Calculated properties

* tetragonal Co$_2$TaTiGe$_2$ in P4mm: SevenNet-0 (machine-learned potential) (remark: doubtful: it relaxed to a cell whose proportions differ from the given one's by over 8%) lowest zone-center optical phonon frequency (negative if imaginary) 81.29 1/cm
* WNi2 in Immm: r2SCAN+rVV10 ΔH$_f$ -0.04 eV per atom
* rhombohedral Sn$_2$Pb$_3$S$_4$Se in R3m: PET-OMAD-S (machine-learned potential) K$_0$ 53 GPa
* triclinic PbSn$_5$C$_4$Ge$_2$ in P1: HSE06 mean density of states in a window of roughly ±0.4 eV centred on E$_F$ 0.035 states/eV per atom, ΔH$_{mix}$ relative to Pb$_3$C$_2$Ge (Imm2) and Sn$_3$C$_2$Ge (Imm2) 4.060 meV per atom
* cubic ZnRh$_2$Mg in Fm$\bar{3}$m: vdW-DF-C09 atomic volume 13.9 Å^3/atom
* hexagonal Ti$_4$C$_2$AsSe in P$\bar{6}$m2: BEEF-vdW ΔH$_f$ -0.97 eV per atom
* orthorhombic Pd$_5$AgTa$_4$ in Cmmm: PET-OMat-S (machine-learned potential) lowest zone-center optical phonon frequency (negative if imaginary) 65.75 1/cm
* orthorhombic MoWS$_4$ in Amm2: rVV10 atomic volume 18.8 Å^3/atom
* hexagonal AlWNb$_2$C$_2$ in P6$_3$mc: PBEsol lowest zone-center optical phonon frequency (negative if imaginary) 55.86 1/cm, phonon-induced electrical resistivity parallel to the basal plane at 300 K 42.07 μΩ cm, phonon-limited resistivity along the c axis at 300 K 116.1 μΩ cm, λ 0.591, electron mean free path λ (300 K) 3.260 nm
* trigonal Al$_2$In$_4$PSb$_5$ in P3m1, +3% biaxial strain parallel to (0001), zero out-of-plane strain: r2SCAN+SOC ΔE vs. the undeformed cell 19.44 meV per atom, half-trace of the in-plane stress tensor (compression negative) 3.073 GPa
* monoclinic AlInCl$_6$ in C2, +0.5% isotropic strain within the (001) plane: SCAN calculated smallest valence-to-conduction band gap at the same k-point 4.500 eV
* stannite Cu2ZnSiTe4 in I-42m: r²SCAN atomic volume 26.6 Å^3/atom
* trigonal Al$_2$Ba$_3$ in P$\bar{3}$m1: PBEsol (remark: doubtful: the cell is unstable against strain in DFT) c$_{11}$ 19.58 GPa, c$_{12}$ 21.99 GPa, c$_{13}$ 7.40 GPa, c$_{33}$ 36.94 GPa, c$_{44}$ 9.04 GPa
* CdAl4Sb4Se in R3m: rSCAN calculated band gap E$_g$ 1.18 eV
* cubic RhScLiP in F$\bar{4}$3m: PET-MAD-S 1.6 (machine-learned potential) lowest zone-center optical phonon frequency (negative if imaginary) 165.8 1/cm
* MgGeO3 in R32, on the lattice of MgSiO3: G0W0+BSE 589 nm refractive index with excitonic contributions included 1.823; vs observed: unstrained MgGeO3 (phase not stated): refractive index = 1.755 (at 589 nm, middle principal value)